Relaxed structures from a DFT study of a free-standing (-111) film of 6 cation layers cut from monoclinic (P21/c) ZrO2; 2×1 cell, bare, doped with 2 Y for Zr and 1 O vacancy per 89 Å² cell

They can include metastable forms, forms that only their symmetry keeps from distorting, and reference structures, such as a clean host or a free molecule. Many lattices were held, and may come from another functional. Learned potentials proposed many of the starting structures, and made any amorphous part.

A film (95 O, 2 Y and 46 Zr atoms), relaxed in r2SCAN+rVV10:
143
Lattice="13.5194 0 0 3.2553 6.5656 0 0 0 32.4" pbc="T T F"
O 8.569 4.417 7.022
O 15.332 4.417 7.014
O 5.575 3.593 7.449
O 12.332 3.572 7.443
O 0.314 0.236 7.538
O 7.06 0.238 7.537
Zr 10.33 4.549 7.917
Zr 3.57 4.566 7.907
O 3.411 2.459 8.03
O 4.009 0.043 8.058
O 10.762 0.044 8.051
Zr 5.42 1.632 8.15
O 10.173 2.452 8.058
Zr 12.18 1.629 8.167
Zr 2.094 0.923 8.447
Zr 8.843 0.913 8.447
Zr 7.19 4.545 8.438
Zr 13.944 4.549 8.428
O 7.385 2.373 8.976
O 14.144 2.377 8.97
O 11.936 5.491 9.15
O 5.199 5.505 9.18
O 9.11 4.756 9.515
O 15.862 4.818 9.488
O 5.183 1.813 10.122
O 11.957 1.82 10.154
O 9.124 1.134 10.532
O 2.365 1.179 10.526
O 13.689 4.307 10.736
O 6.943 4.303 10.768
Zr 7.131 2.083 11.094
Zr 13.917 2.128 11.094
Zr 5.425 5.684 11.333
Zr 12.176 5.666 11.333
O 6.928 0.043 11.396
O 0.26 0.081 11.438
O 4.072 4.134 11.467
Zr 8.855 5.022 11.53
Zr 15.655 5.062 11.511
O 10.812 4.118 11.608
Zr 3.894 2.139 11.73
Zr 10.661 2.072 11.763
O 7.35 6.516 12.094
O 14.181 6.469 12.083
O 1.911 3.044 12.281
O 8.689 2.957 12.301
O 5.796 2.351 12.588
O 12.591 2.318 12.654
O 12.043 6.023 13.32
O 5.327 5.62 13.477
O 15.886 5.27 13.746
O 8.695 5.088 13.84
O 10.481 1.799 13.909
O 3.574 1.862 13.887
Zr 13.891 6.171 14.275
Zr 7.112 6.426 14.271
Zr 9.054 3.149 14.54
O 13.709 4.132 14.479
Zr 2.098 3.286 14.58
O 0.881 1.611 14.728
Zr 12.42 2.542 14.713
Y 5.568 2.695 14.735
O 7.599 1.891 14.764
Y 10.594 6.225 14.932
Zr 3.875 6.149 14.988
O 10.914 3.93 15.299
O 3.972 4.037 15.39
O 5.327 0.635 15.527
O 12.184 0.559 15.493
O 5.879 6.196 15.882
O 12.647 6.41 15.876
O 8.644 3.749 16.501
O 1.867 3.622 16.592
O 12.638 2.85 16.939
O 5.842 2.92 17.017
O 3.652 6.026 17.124
O 10.398 6.003 17.198
Zr 3.848 3.793 17.524
Zr 10.63 3.809 17.471
O 3.652 1.749 17.58
O 10.431 1.765 17.59
Zr 5.645 0.867 17.719
Zr 12.383 0.857 17.735
Zr 2.366 0.19 17.911
Zr 9.12 0.185 17.87
O 14.341 5.853 18.03
O 7.58 5.88 18.075
Zr 7.382 3.839 18.152
Zr 14.113 3.808 18.177
O 0.848 1.594 18.497
O 7.623 1.623 18.466
O 12.151 4.724 18.674
O 5.37 4.768 18.707
O 9.33 3.906 19.046
O 2.551 3.924 19.083
O 5.432 1.283 19.738
O 12.187 1.263 19.747
O 2.594 0.488 20.112
O 9.354 0.476 20.104
O 7.139 3.595 20.31
O 13.886 3.584 20.334
Zr 7.383 1.39 20.606
Zr 14.139 1.385 20.636
O 10.411 5.923 20.738
O 3.653 5.924 20.767
Zr 5.626 5.007 20.897
Zr 12.379 5.007 20.895
Zr 2.337 4.383 21.111
Zr 9.101 4.381 21.081
O 4.314 3.444 21.202
O 11.068 3.442 21.19
Zr 4.122 1.388 21.32
Zr 10.868 1.384 21.319
O 7.578 5.759 21.649
O 14.336 5.759 21.656
O 2.125 2.316 21.878
O 8.881 2.316 21.862
O 6.099 1.581 22.251
O 12.848 1.584 22.262
O 5.369 5.448 22.891
O 12.125 5.441 22.885
O 2.567 4.587 23.247
O 9.326 4.587 23.228
O 3.879 1.147 23.435
O 10.629 1.146 23.435
Zr 9.167 2.596 23.943
Zr 2.412 2.592 23.956
Zr 7.322 5.55 23.956
Zr 14.077 5.551 23.963
Zr 5.841 1.885 24.223
Zr 12.595 1.887 24.231
O 7.217 3.483 24.217
O 13.976 3.482 24.224
O 1.091 1.102 24.485
O 7.851 1.102 24.475
Zr 4.183 5.54 24.503
Zr 10.935 5.538 24.495
O 4.197 3.287 24.849
O 10.95 3.29 24.844
O 8.939 6.494 24.945
O 15.693 6.499 24.95
O 5.952 5.63 25.386
O 12.703 5.629 25.385

A film (95 O, 2 Y and 46 Zr atoms), relaxed in r2SCAN+rVV10:
143
Lattice="13.5194 0 0 3.2553 6.5656 0 0 0 32.4" pbc="T T F"
O 8.543 4.421 6.992
O 15.301 4.412 7.007
O 5.55 3.559 7.44
O 12.307 3.563 7.433
O 0.28 0.206 7.533
O 7.041 0.207 7.548
O 10.136 2.403 7.942
Zr 3.541 4.529 7.9
Zr 10.309 4.521 7.881
O 3.388 2.408 7.969
O 4.01 0.018 8.125
O 10.751 0.009 8.103
Zr 12.156 1.6 8.129
Zr 5.391 1.613 8.168
Zr 2.063 0.9 8.45
Zr 8.824 0.89 8.446
Zr 7.166 4.519 8.415
Zr 13.924 4.511 8.433
O 14.12 2.347 8.947
O 7.352 2.353 8.956
O 5.166 5.477 9.148
O 11.92 5.465 9.17
O 2.338 4.674 9.5
O 9.109 4.66 9.483
O 11.906 1.836 10.094
O 5.148 1.865 10.161
O 2.363 1.166 10.534
O 9.094 1.162 10.53
O 6.913 4.309 10.731
O 13.664 4.283 10.742
Zr 7.093 2.104 11.054
Zr 13.879 2.099 11.074
O 0.183 0.034 11.239
O 6.925 0.059 11.234
Zr 5.383 5.673 11.31
Zr 12.143 5.656 11.324
Zr 15.625 5.036 11.518
Zr 8.86 5.08 11.471
O 4.072 4.108 11.576
O 10.803 4.116 11.609
Zr 10.657 2.07 11.728
Zr 3.857 2.1 11.806
O 14.079 6.428 12.093
O 7.35 6.469 12.1
O 1.897 2.998 12.293
O 8.614 3.02 12.265
O 12.541 2.206 12.567
O 5.846 2.302 12.707
O 5.204 5.965 13.373
O 11.869 6.017 13.395
O 9.078 5.283 13.676
O 15.902 5.315 13.698
O 10.31 1.816 13.849
O 3.637 1.852 13.937
Zr 8.832 3.209 14.305
Zr 7.1 6.204 14.265
Zr 13.879 6.203 14.266
O 13.749 4.212 14.363
Zr 2.095 3.281 14.534
Y 12.3 2.645 14.723
O 7.006 4.166 14.728
O 0.843 1.677 14.767
Zr 5.576 2.601 14.757
Zr 3.848 6.247 14.948
O 7.605 1.711 14.962
Zr 10.582 6.196 14.978
O 4.079 4.011 15.294
O 12.097 0.518 15.525
O 5.383 0.573 15.459
O 10.382 3.96 15.523
O 12.53 6.214 15.882
O 5.801 6.39 15.853
O 1.883 3.684 16.558
O 5.741 2.813 16.911
O 12.6 2.909 17.022
O 3.614 6.023 17.11
O 10.365 5.984 17.16
O 10.341 1.81 17.513
Zr 3.828 3.798 17.467
Zr 10.743 3.855 17.611
Zr 5.575 0.838 17.738
Zr 12.379 0.86 17.695
O 3.609 1.77 17.651
Zr 2.332 0.187 17.868
Zr 9.114 0.221 17.873
O 7.539 5.883 17.907
O 14.323 5.895 18.033
Y 7.247 3.776 18.203
Zr 14.15 3.84 18.179
O 7.585 1.54 18.493
O 0.826 1.605 18.482
O 5.284 4.767 18.716
O 12.181 4.782 18.729
O 9.337 3.939 19.003
O 2.543 3.952 19.07
O 5.409 1.256 19.75
O 12.157 1.273 19.728
O 2.572 0.473 20.117
O 9.345 0.476 20.122
O 13.883 3.589 20.333
O 7.114 3.573 20.403
Zr 7.365 1.367 20.636
Zr 14.118 1.383 20.617
O 3.623 5.93 20.802
O 10.402 5.908 20.774
Zr 5.596 5.008 20.913
Zr 12.378 5.011 20.931
Zr 2.325 4.372 21.113
Zr 9.081 4.364 21.099
O 4.286 3.434 21.204
O 11.051 3.436 21.168
Zr 4.091 1.375 21.328
Zr 10.865 1.378 21.327
O 7.566 5.762 21.655
O 14.322 5.753 21.677
O 2.101 2.305 21.882
O 8.882 2.299 21.879
O 6.074 1.563 22.268
O 12.833 1.598 22.261
O 5.356 5.422 22.906
O 12.114 5.418 22.914
O 9.309 4.572 23.229
O 2.548 4.574 23.259
O 3.856 1.133 23.447
O 10.623 1.134 23.452
Zr 2.393 2.581 23.961
Zr 9.152 2.58 23.957
Zr 7.305 5.535 23.965
Zr 14.066 5.54 23.986
Zr 5.824 1.869 24.235
Zr 12.585 1.873 24.236
O 7.204 3.468 24.234
O 13.962 3.471 24.254
O 1.072 1.084 24.477
O 7.834 1.085 24.484
Zr 4.166 5.523 24.516
Zr 10.92 5.521 24.521
O 4.181 3.273 24.858
O 10.931 3.283 24.858
O 8.923 6.476 24.957
O 15.682 6.486 24.967
O 5.935 5.619 25.397
O 12.687 5.623 25.408

A film (95 O, 2 Y and 46 Zr atoms), relaxed in r2SCAN+rVV10:
143
Lattice="13.5194 0 0 3.2553 6.5656 0 0 0 32.4" pbc="T T F"
O 8.581 4.407 7.011
O 15.325 4.415 7.045
O 5.574 3.563 7.445
O 12.348 3.565 7.476
O 0.299 0.229 7.57
O 7.074 0.219 7.556
Zr 3.571 4.532 7.929
Zr 10.338 4.544 7.916
O 3.412 2.43 8.032
O 10.179 2.436 8.038
O 4.015 0.028 8.086
O 10.789 0.029 8.126
Zr 5.425 1.618 8.168
Zr 12.188 1.618 8.203
Zr 7.195 4.531 8.425
Zr 2.087 0.901 8.466
Zr 8.857 0.909 8.464
Zr 13.953 4.526 8.47
O 7.386 2.365 8.968
O 14.153 2.354 9.016
O 5.183 5.476 9.165
O 11.964 5.487 9.178
O 2.366 4.71 9.535
O 9.105 4.76 9.489
O 5.19 1.849 10.151
O 11.957 1.839 10.185
O 2.372 1.13 10.546
O 9.121 1.183 10.54
O 6.941 4.293 10.752
O 13.697 4.268 10.795
Zr 7.158 2.112 11.091
Zr 13.903 2.082 11.131
O 6.985 0.061 11.333
Zr 5.428 5.656 11.336
Zr 12.176 5.674 11.337
O 0.175 0.048 11.401
O 10.829 4.104 11.479
Zr 8.904 5.041 11.509
Zr 15.626 5.019 11.544
O 4.081 4.11 11.63
Zr 3.911 2.068 11.767
Zr 10.641 2.114 11.776
O 14.125 6.489 12.031
O 7.439 6.462 12.091
O 1.937 2.934 12.317
O 8.67 3.013 12.311
O 5.849 2.277 12.669
O 12.567 2.385 12.726
O 5.301 6.069 13.323
O 11.929 5.738 13.409
O 15.655 5.062 13.796
O 9.127 5.257 13.762
O 3.731 1.808 13.924
O 10.385 1.89 13.927
Zr 7.157 6.175 14.272
Y 13.86 6.285 14.292
Zr 2.323 3.165 14.538
O 6.953 4.14 14.483
Zr 8.881 3.277 14.57
Zr 5.679 2.55 14.718
O 7.652 1.626 14.778
O 14.246 2.013 14.755
Zr 12.256 2.528 14.78
Y 3.872 6.233 14.931
Zr 10.637 6.16 14.998
O 4.182 3.94 15.32
O 10.843 3.976 15.34
O 5.432 0.567 15.5
O 12.155 0.683 15.555
O 5.896 6.467 15.874
O 12.539 6.134 15.975
O 1.905 3.769 16.495
O 8.678 3.672 16.576
O 5.903 2.856 16.949
O 12.633 2.922 16.935
O 3.655 6.012 17.207
O 10.359 5.986 17.169
Zr 3.895 3.816 17.478
Zr 10.634 3.801 17.518
O 10.437 1.747 17.562
O 3.684 1.777 17.605
Zr 5.637 0.857 17.738
Zr 12.422 0.866 17.751
Zr 2.375 0.196 17.877
Zr 9.128 0.184 17.909
O 7.584 5.858 18.04
Zr 14.162 3.844 18.141
O 14.365 5.884 18.086
Zr 7.382 3.812 18.169
O 0.871 1.639 18.469
O 7.626 1.596 18.489
O 5.409 4.73 18.677
O 12.16 4.743 18.706
O 2.579 3.914 19.045
O 9.337 3.896 19.083
O 12.205 1.31 19.748
O 5.446 1.268 19.751
O 2.608 0.489 20.108
O 9.37 0.488 20.127
O 7.146 3.591 20.326
O 13.92 3.603 20.315
Zr 7.398 1.389 20.633
Zr 14.162 1.405 20.618
O 3.665 5.935 20.728
O 10.429 5.924 20.751
Zr 5.638 5.016 20.89
Zr 12.405 5.01 20.902
Zr 2.358 4.392 21.081
Zr 9.115 4.388 21.106
O 4.326 3.452 21.188
O 11.091 3.451 21.219
Zr 4.128 1.393 21.319
Zr 10.891 1.395 21.33
O 7.593 5.766 21.652
O 14.357 5.768 21.655
O 2.14 2.326 21.867
O 8.899 2.324 21.881
O 6.109 1.587 22.262
O 12.877 1.584 22.259
O 5.38 5.458 22.88
O 12.145 5.463 22.893
O 2.585 4.598 23.23
O 9.342 4.598 23.245
O 3.889 1.156 23.435
O 10.654 1.157 23.442
Zr 2.425 2.606 23.946
Zr 9.185 2.605 23.958
Zr 7.336 5.562 23.958
Zr 14.099 5.561 23.959
Zr 5.853 1.896 24.232
Zr 12.618 1.895 24.229
O 7.231 3.492 24.218
O 13.993 3.493 24.216
O 1.109 1.114 24.483
O 7.867 1.114 24.494
Zr 4.194 5.55 24.494
Zr 10.959 5.551 24.505
O 4.209 3.3 24.843
O 10.972 3.3 24.849
O 15.716 6.504 24.948
O 8.95 6.508 24.95
O 5.963 5.637 25.381
O 12.728 5.638 25.389
